Task: estimate the r²SCAN result for cubic TmHg intermetallic (#221).
Answer: scattering efficiency of the strongest Raman-active phonon 0 ×10⁻⁹ per cm per sr and differential Raman cross section per unit volume summed over all lines 0 ×10⁻⁹ per cm per sr

Task: estimate the r²SCAN result for AgF (Pm-3m).
Answer: scattering efficiency of the strongest Raman-active phonon 0 ×10⁻⁹ per cm per sr and differential Raman cross section per unit volume summed over all lines 0 ×10⁻⁹ per cm per sr